First-principles data

* methanol adsorbed on clean IrO2(110), undissociated, 0.83 molecules/nm²: vdW-DF2 (remark: the same calculation in r2SCAN+rVV10 missed its lab check; the thin slab distorts) adsorption energy (negative if bound) -1.72 eV
* a-In–Ga–Zn–O with cation ratio In:Ga:Zn = 3:2:1, Ga atom (with a share of the trapped electrons; neighbours O at 1.89, 1.90 and 1.90 Å; nearest metal Zn at 2.65 Å; 2.68 Å from the defect) at interstitial H (charge -1; as a hydroxyl; nearest metals In at 2.6 Å, In at 2.6 Å, Ga at 2.7 Å, In at 2.7 Å and Ga at 3.0 Å): r2SCAN ΔSCF (remark: not checked against measurements; a learned potential made the glass; it may ionize in a larger cell; metals trap two of the electrons, and in HSE06 such forms are almost never as stable as charge +1; without the cell's charged background, about 0.2 eV higher per unit of positive charge) core-level Ga 2p binding-energy shift (relative to its element's mean in the defect-free film) -1.29 eV
* a-In–Ga–Zn–O with cation ratio In:Ga:Zn = 1:3:6, O atom (neighbours Ga at 1.84 Å (which has 4 O), Ga at 1.90 Å (4 O), Zn at 2.00 Å (4 O); 2.46 Å from the defect) at an O vacancy with one H 2.4 Å away (charge 0; as H on metal; the missing O was bonded to 1 Ga and 2 Zn; the metals nearest to the vacant site are Zn at 1.6 Å, Ga at 1.8 Å, Ga at 2.7 Å, Zn at 2.9 Å and Zn at 3.4 Å): r²SCAN (remark: a learned potential made the glass; this form is never the stable one in HSE06) net s spin on the atom (in its PAW sphere) 0.004 electrons, net p spin on the atom (in its PAW sphere) 0.038 electrons
* gas-phase ligand-exchange TS for RuH2Cl2 + SiH4 → RuH3Cl + SiH3Cl, reaction step 2 of 2 on the singlet potential energy surface: ωB97X-D3(BJ) magnitude of the imaginary frequency 225 cm-1, Ru-Si distance (additional bond between the two reactants) 2.40 Å, Ru-Si Mayer bond order (additional bond between the two reactants) 0.74, H-Si distance (additional bond between the two reactants) 1.94 Å, H-Si Mayer bond order (additional bond between the two reactants) 0.21, total Hirshfeld charge on the first reactant's atoms -0.02 e
* 4H-SiC (0001) bearing a single OH on each uppermost Si atom, ordered monolayer of the aminosilane C15H35NSi (O-H* + R-SiMe2(NMe2) → O-SiMe2R* + HNMe2, R = undecyl), 3.05 molecules/nm², 1 per cell: rev-vdW-DF2 (remark: on the hexagonally stacked one of this polytype's two terraces; the reference surface relaxed to a lower form) number of gauche bonds in the tails 1 per cell, mean number of bonds to the surface 1 per molecule, bond length from the molecule's Si to the surface's O 1.69 Å
* partially Cl-substituted Ge(111):H (one H per top Ge atom, 2.4 H nm⁻² exchanged for Cl), 1.25 nm² supercell: HSE06//r2SCAN+rVV10 (remark: r2SCAN+rVV10 missed its lab check on level shifts) highest occupied level of the slab's upper half (relative to vacuum) -5.56 eV, lowest unoccupied level of the slab's upper half (relative to vacuum) -4.40 eV
* wurtzite GaN (space group P63mc), P on N's site next to interstitial Be, charge +1, spin 1/2, about Cs symmetry, nucleus: Ga with 4 N at 1.93 to 1.97 Å, 3.88 Å from the atom with the most spin: HSE06 (remark: this charge is never the stable one; the isotropic part lacks core polarization) principal ⁶⁹Ga hyperfine value (smallest in size) 37.7 MHz, principal ⁶⁹Ga hyperfine value (middle in size) 38.2 MHz, principal ⁶⁹Ga hyperfine value (largest in size) 42.8 MHz
* hydroxylated rutile SnO2(110) with 4.7 terminal and 4.7 bridging OH per nm², surface Sn atom (bonded to 5 O, and to O of the adsorbate; 1.9 Å below the adsorbate-free surface's top heavy atom) beside the adsorbed product of the step OH* + EtOH → OEt* + H2O, coverage = 0.78/nm2: PBEsol ΔSCF on r2SCAN+rVV10 geometries (remark: its lab check passed, but had no case like this; its calibration, in a metal, may not carry over; the product may have lower forms) core-level Sn 3d5/2 binding energy (from the vacuum level of the adsorbate-free surface, calibrated to one measured line) 491.78 eV
* single C atom adsorbed on Rh(110): transition-state theory on PBEsol (remark: the same calculation in r2SCAN+rVV10 missed its lab check on barriers) rate per path of hopping in the easiest direction (25 °C) 0.17 s⁻¹, rate per path of hopping in the easiest direction (100 °C) 110 s⁻¹, rate per path of hopping in the easiest direction (250 °C) 170000 s⁻¹, rate per path of hopping in the easiest direction (400 °C) 1.1e+07 s⁻¹
* SiO2 (space group P41212), α-cristobalite structure, in tension along [110], other stresses relaxed: r²SCAN (remark: the structure may change to another form before the highest stress; past the first instability in r2SCAN) strain energy (at 52.5% tensile strain) 1246.6 meV/atom, strain energy (at 53.8% tensile strain) 1312.4 meV/atom
* antiparallel bilayer of H-WTe2 on HfS2 in AbC BaB stacking, anion positions in capital letters, lowest plane first, strained to remove the lattice mismatch: rev-vdW-DF2 (remark: not checked against measurements; rough, as the gap is nearly or fully closed; sensitive to the choice of valence shells) energy relative to AbC AcA stacking 32.27 meV per unit cell, interlayer spacing between the facing atomic planes 3.315 Å
* the gas-phase oxidative addition Rh(CH2CHCH2)(CO)2 + HBr → RhH(CH2CHCH2)Br(CO)2: PBE0-D3(BJ)//ωB97X-D3(BJ) (remark: the same calculation in ωB97M-V missed its lab check on activation energies) activation enthalpy at 298 K (from separated reactants, singlet path) 37.2 kJ/mol
* cubic ZrN (space group Fm-3m, No. 225), random substitution of zirconium by tantalum, concentration 24% on the zirconium sublattice, 12.0 per 100 sites overall: r2SCAN on PBEsol geometries rough share of the projected density of states at the Fermi level (on Zr) 51 %, rough share of the projected density of states at the Fermi level (on N) 17 %, rough share of the projected density of states at the Fermi level (on Ta) 31 %
* amorphous ternary oxide containing indium and zinc in a mole ratio of 5 to 1, O atom (bonded to 3 In; 3.99 Å from the defect) at interstitial H (charge -1; as H on metal; nearest metals Zn at 1.7 Å, In at 1.9 Å, In at 2.3 Å, In at 3.1 Å and In at 3.4 Å): LAK on r2SCAN geometries (remark: such values missed their lab check; a learned potential made the glass; usually not the lowest form at this charge) quadrupole coupling C_Q of ¹⁷O 2.01 MHz
* amorphous In-Ga oxide (In:Ga = 3:1), O atom (bonded to 1 In and 2 Ga; 3.04 Å from the defect) at interstitial H (charge +1; as a hydroxyl; nearest metals Ga at 2.4 Å, In at 2.6 Å, In at 2.7 Å, In at 3.4 Å and In at 3.6 Å): LAK on r2SCAN geometries (remark: such values missed their lab check; a learned potential made the glass) quadrupole coupling C_Q of ¹⁷O 4.35 MHz
* a single Nb adatom on bare InP(110): r2SCAN+rVV10 (remark: the adatom is only metastable, as it can enter the surface; the adatom is metastable, as it's lower once it enters or rearranges the surface; it lies within the top layers, so is no ordinary adatom) distance to the nearest P atom (at its lowest site) 2.43 Å, height above the clean surface's outermost atom (at its lowest site) -0.21 Å, Bader charge (at its lowest site) 1.03 e, magnitude of its Hirshfeld spin moment (at its lowest site) 0.70 μB
* diamond (C), Ge–N defect pair (GeC–NC), energetically preferred configuration in each charge state: HSE06 change in formation energy at a hydrostatic volume change of -1.5% (charge -1, Fermi level at the valence band top) 569 meV, change in formation energy at a hydrostatic volume change of +1.5% (charge -1, Fermi level at the valence band top) -558 meV, change in formation energy at -2% biaxial strain in the (001) plane in the most favourable orientation (charge -1, Fermi level at the valence band top) 659 meV, change in formation energy at +2% biaxial strain in the (001) plane in the most favourable orientation (charge -1, Fermi level at the valence band top) -1798 meV, change in formation energy at -1% strain under uniaxial stress along [110] in the most favourable orientation (charge -1, Fermi level at the valence band top) 105 meV, change in formation energy at +1% strain under uniaxial stress along [110] in the most favourable orientation (charge -1, Fermi level at the valence band top) -581 meV
* acid hydrolysis of the Sn–N bond by aqueous H3O⁺ in the SnF3-NHSn(OH)3 cluster model of an oxidized tin nitride surface, hydrolytic pathway, 1 M etchant, 3 added explicit waters: ωB97M-V/SMD//B3LYP-D4 (remark: this method missed its lab check; includes the metal's uptake of water; the metal may hold too few waters; forms with a further bridge, which can be much lower, were left out) Gibbs energy of the reactant complex relative to the separated reactants (25 °C) -173.8 kJ/mol, Gibbs energy of the transition state relative to the separated reactants (Sn-N breaks and H transfer, 25 °C) -84.3 kJ/mol, Gibbs energy of the product complex relative to the separated reactants (25 °C) -180.5 kJ/mol
* Cl on N's site beside Cl on N's site in free-standing monolayer h-BN: r2SCAN+rVV10 + SOC (remark: the same atoms are lower as another defect; the conduction band edge is a weakly bound state; an unsure charge correction; such values missed their lab check) transition level below conduction band (+2/+1) 6.12 eV, transition level below conduction band (-1/-2) -0.63 eV
* the reaction MoCp(CO)2(NO)* → MoCp(CO)(NO)* + CO* on Mo(110) precovered with 4.6 NH per nm², 1.75 nm² cell: harmonic transition-state theory on optB88-vdW//rev-vdW-DF2 (remark: the same calculation in rev-vdW-DF2 missed its lab check on clean surfaces' barriers; an adsorbed state may be short-lived; may be too fast, as any rise to the separated fragments isn't counted) log10 of the forward rate constant in s⁻¹ (200 °C) 8.4, log10 of the forward rate constant in s⁻¹ (300 °C) 9.2, log10 of the forward rate constant in s⁻¹ (400 °C) 9.8
* reaction Pt(acac)2(g) + 3/2 SiH4(g) → Pt(s) + 3/2 SiH3OC(CH3)(CHC(CH3)(O))(g) + 1/2 CH3C(CH2)OH(g) + 1/4 C2H4(g) + 1/2 HCHO(g), acac: acetylacetonate: r2SCAN+rVV10//rev-vdW-DF2 (remark: this method missed its lab check, putting depositions too far uphill) electronic reaction energy -1.17 eV, reaction free energy with each gas at 1 bar (200 °C) -1.54 eV, reaction free energy with each gas at 1 bar (300 °C) -1.63 eV, reaction free energy with each gas at 1 bar (400 °C) -1.72 eV
* SnS-type monolayer Pb2SeTe with Pb and Se in the upper half and Pb and Te in the lower half, relaxed from a polar initial structure: HSE06 on r2SCAN+rVV10 geometries (remark: not checked against measurements) calculated band gap 1.5 eV
* fluorinated wurtzite ZnO(10-10), with 11.9 F per nm², surface O atom (bonded to 3 Zn; 2.7 Å below the adsorbate-free surface's top heavy atom) beside intact adsorbed hexafluoroacetylacetone (enol), coverage 0.75 per nm²: HSE06 ΔSCF on r2SCAN+rVV10 geometries (remark: its lab check passed, but had no case like this; the surface is metastable, as it has a lower form; at best metastable, as a reacted form is lower; a bond of the surface opens) core-level O 1s binding energy (from the vacuum level of the adsorbate-free surface, calibrated to one measured line) 536.58 eV, core-level O 1s binding-energy shift (relative to the substrate's own line) -0.66 eV
* hydroxylated m-ZrO2(-111) (4.5 μ-OH per nm²), band of the Hf-O stretch of O bonded to Hf and three Zr (mixed with the Zr-O stretch of O bonded to Hf and three Zr; Hf-O stretch of OH bonded to Hf and two Zr; one mode per cell) at the reacting site after the step O-HfCl3* + H2O → O-HfCl2(OH)* + HCl (earlier: HfCl4 binds at O-H and loses Cl as HCl), 1.3 nm² surface cell: rev-vdW-DF2 (remark: the product may have lower forms) mean length of the stretching bonds 2.163 Å
* Sn solute at the (11-22)[1-100] STGB in hcp Ru, with 1.06 solute atoms per square nanometre: r²SCAN (remark: this method missed its lab check) segregation energy from its most stable site in bulk Ru (negative if bound) (most stable site) -0.56 eV
* Y,W-codoped polar orthorhombic ZrO2 (Pca2₁) with 12.5% Y and 6.25% W on the cation sites, zero stress, single Zr26Y4W2O64 SQS, homogeneous polarization switching via Pbcm, O ions crossing the cation planes: r2SCAN+rVV10 (remark: not checked against measurements) switching barrier 152.9 meV per formula unit, energy of the reversed state relative to the start, with the dopants left in place 2.1 meV per formula unit, spontaneous polarization (half the charge switched along c) 69.9 μC/cm²
* gaseous BMe2I, name: iododimethylborane: G0W0@ωB97X-D3(BJ)//ωB97X-D3(BJ) binding energy of occupied level 7 (counted from the highest, with levels of like energy grouped) 15.0 eV, binding energy of occupied level 8 (counted from the highest, with levels of like energy grouped) 15.6 eV
* porous organosilicate glass (SiCOH) with a CH3:Si ratio of 2:3 (Si27C18O45H54 model), one NO molecule, guest at the saddle point, in the migration bottleneck of one glass model, centred 2.6 Å from the nearest atom before gas insertion, tightest contact N to H 2.72 Å: r2SCAN+rVV10 (remark: the glass is a bond-switching model; the search can miss sites where the gas takes an electron or reacts; the top is approximate, as no saddle converged) harmonic wavenumber of the guest with the glass held still (highest mode) 1990 cm-1, harmonic wavenumber of the guest with the glass held still (2nd highest mode) 60 cm-1, harmonic wavenumber of the guest with the glass held still (3rd highest mode) 50 cm-1
* α-Al2O3 (space group R-3c), Cr on Al's site, charge -2, spin 5/2, about C3 symmetry, nucleus: O with 4 Al at 1.84 to 1.99 Å, 3.14 Å from the atom with the most spin, mean of 3 alike: r2SCAN on HSE06 geometries quadrupole coupling eQVzz/h of ¹⁷O 2.10 MHz, net spin on the atom (in its Voronoi cell) 0.013 electrons
* wurtzite AlN (space group P63mc), C on N's site next to Mg on Al's site, charge 0, spin 1, about Cs symmetry, nucleus: Al with 3 N at 1.86 to 1.90 Å and 1 C at 1.95 Å, 1.95 Å from the atom with the most spin: HSE06 (remark: the ground state is unsure; the isotropic part lacks core polarization) isotropic ²⁷Al hyperfine coupling a -24.0 MHz, axial ²⁷Al hyperfine coupling b (A∥ = a + 2b) 0.90 MHz
* reactant complex of the gas-phase protolysis Pt(CH3)2Cp(OH) + H2O → Pt(CH3)Cp(OH)2 + CH4, singlet state: r2SCAN-D4//ωB97X-D3(BJ) (remark: not checked against measurements) enthalpy at 298 K relative to the separated reactants -44.9 kJ/mol
* Ni(CH2CHCH2)2 adsorbed on the CH3CH(CH2)CH3-precovered (2.1 nm⁻²), Al/Ni-terminated NiAl(110) surface, supercell area of 0.94 nm²: optB88-vdW//rev-vdW-DF2 (remark: the same calculation in rev-vdW-DF2 missed its lab check on clean surfaces) adsorption energy (negative if bound) -0.86 eV, change in adsorption energy from the clean surface (positive if weaker) 0.14 eV